DFT results

Crystal & Space group & System & Theory & Remark & Substitutional energy [eV] \\
\hline
bcc Ta & - & substitutional vanadium, 1 in every 32 substituted & PET-MAD-S 1.6 (machine-learned potential) & - & 0.0 \\
alpha-CaGe$_{2}$ & - & Zn-for-Ge substitution ($\mathrm{Zn_{Ge}}$) (site 2 of 2), 1 in every 16 substituted & PBE & doubtful: it includes the strain energy of another functional's geometry & 0.4 \\
fluorite-type Al$_{2}$Cu & - & Ag-for-Cu substitution ($\mathrm{Ag_{Cu}}$), 1 in every 8 substituted & PBE & doubtful: it includes the strain energy of another functional's geometry & 0.6 \\
Sn$_{3}$SiC$_{4}$ & P$\bar{4}$3m & Ga-for-Sn substitution ($\mathrm{Ga_{Sn}}$), 1 in every 12 substituted & PBE & doubtful & 0.1 \\
K$_{3}$BiO$_{3}$ & P2$_{1}$3 & Pb-for-Bi substitution ($\mathrm{Pb_{Bi}}$), 1 in every 4 substituted & MACE-MPA-0 (machine-learned potential) & - & 1.0 \\
Ba$_{2}$HfZrO$_{6}$ & P4/mmm & F-for-O substitution ($\mathrm{F_{O}}$) (next to 2 Hf), 1 in every 18 substituted & SevenNet-l3i5 (machine-learned potential) & - & 0.0 \\
InGaAs$_{2}$ & P3m1 & Zn-for-Ga substitution ($\mathrm{Zn_{Ga}}$), (0001)-oriented, in-plane biaxial strain of -1.5%, 1 of 9 sites doped & WC & doubtful: it includes the strain energy of another functional's geometry & 0.6 \\
rock-salt CsCl & Fm-3m & K substituting for Cs, 1 in 16 & r2SCAN+rVV10 & doubtful: it includes the strain energy of another functional's geometry & 0.2 \\
Sc$_{3}$InN$_{4}$ & Fmmm & S-for-N substitution ($\mathrm{S_{N}}$) (site 2 of 3), 1 in every 16 substituted & SevenNet-l3i5 (machine-learned potential) & - & 0.7 \\
AgCuGa$_{2}$Se$_{4}$ & I$\bar{4}$ & Zn-for-Ag substitution ($\mathrm{Zn_{Ag}}$), 1 in every 4 substituted & PBE+D3(BJ) & doubtful: it includes the strain energy of another functional's geometry & 0.0 \\
Ti$_{2}$Nb$_{2}$CN$_{3}$ & Pmmm & Sn-for-Ti substitution ($\mathrm{Sn_{Ti}}$) (next to 6 N), 1 in every 8 substituted & PBEsol & - & 6.0 \\
PbFCl-type LaOCl & - & N-for-O substitution ($\mathrm{N_{O}}$), 1 in every 8 substituted & SevenNet-l3i5+D3(BJ) (machine-learned potential) & - & 5.2 \\
Hf$_{4}$C$_{3}$N & Pm$\bar{3}$m & Se-for-C substitution ($\mathrm{Se_{C}}$), 1 in every 12 substituted & LAK & doubtful: it includes the strain energy of another functional's geometry & 2.6 \\
WHfS2Te2 & P-6m2 & Bi substituting for Te, 1 in 8 & LDA & doubtful: it includes the strain energy of another functional's geometry & 1.3 \\
chalcopyrite BeSnAs$_{2}$ & - & Si-for-Sn substitution ($\mathrm{Si_{Sn}}$), 1 in every 8 substituted & r2SCAN & - & 0.1 \\
Cd$_{2}$STe & P3m1 & In-for-Cd substitution ($\mathrm{In_{Cd}}$) (next to 3 S and 1 Te), 1 in every 18, with +3% equibiaxial strain parallel to (0001) in the ordered crystal's frame & r2SCAN & doubtful: it includes the strain energy of another functional's geometry & 0.7 \\
ZrSiS & P4/nmm & Cl-for-S substitution ($\mathrm{Cl_{S}}$), 1 in every 8 substituted & TPSS & doubtful: it includes the strain energy of another functional's geometry & 0.9 \\
AgO$_{4}$I & I$\bar{4}$2m & S-for-I substitution ($\mathrm{S_{I}}$), 1 in every 4 substituted & r2SCAN+D3(BJ) & doubtful & -4.5 \\
wurtzite BP & - & As-for-P substitution ($\mathrm{As_{P}}$), 1 in every 18 substituted & PBE & - & 0.9 \\
MgZn2S3 & P3m1 & Se substituting for S (site 5 of 6), 1 in 24 & MACE-MPA-0 (machine-learned potential) & - & 0.5 \\
CaHgGeSe$_{3}$ & P$\bar{6}$ & Ga-for-Ge substitution ($\mathrm{Ga_{Ge}}$), 1 in every 6 substituted & MACE-MPA-0 (machine-learned potential) & - & -0.9 \\
wurtz-stannite Li$_{2}$CdSnS$_{4}$ & - & Se-for-S substitution ($\mathrm{Se_{S}}$) (site 2 of 3), 1 in every 16 substituted & PBEsol+D3 & doubtful: it includes the strain energy of another functional's geometry & 0.4 \\
HgZnSe$_{2}$ & R3m & Ga-for-Hg substitution ($\mathrm{Ga_{Hg}}$), -1% equibiaxial strain in (0001) ∥ cubic {111}, replacing 1 in every 7 & PW91 & doubtful & -0.3 \\
Mg₂AuZnSn₂ & R3m & Mn_Mg defect (4-fold site), 1/8 substitution & PET-OMat-S (machine-learned potential) & - & 0.9 \\
hexagonal InN & - & Zr-for-In substitution ($\mathrm{Zr_{In}}$), 1 in every 18 substituted & SevenNet-0 (machine-learned potential) & - & -3.1 \\
NaCl-type SrTe & - & Zn-for-Sr substitution ($\mathrm{Zn_{Sr}}$), 1 in every 16 substituted & PET-MAD-S 1.6 (machine-learned potential) & - & 4.2 \\
HfSnSe4 & P2/m & S substituting for Se (next to 2 Hf and 1 Sn), 1 in 16 & rev-vdW-DF2 & doubtful: it includes the strain energy of another functional's geometry & -0.5 \\
sinoite (Si$_{2}$N$_{2}$O) & - & Ga-for-Si substitution ($\mathrm{Ga_{Si}}$), 1 in every 12 substituted & MACE-MPA-0 (machine-learned potential) & - & 2.6 \\
β-BiI & - & Sn-for-Bi substitution ($\mathrm{Sn_{Bi}}$) (3-fold site), 1 in every 12 substituted & r2SCAN+rVV10 & doubtful: it includes the strain energy of another functional's geometry & 0.8 \\
SnSi2 & Cm & Sb substituting for Sn (site 3 of 4), 1 in 12 & PBEsol & - & 0.4 \\
Sn$_{3}$Si$_{3}$N$_{8}$ & P$\bar{6}$ & C-for-N substitution ($\mathrm{C_{N}}$) (next to 3 Si), 1 in every 16 substituted & PBEsol & - & 3.7 \\
LiAgCl$_{2}$ & C2/m & Na-for-Li substitution ($\mathrm{Na_{Li}}$), 1 in every 8 substituted & SevenNet-0 (machine-learned potential) & - & -0.1 \\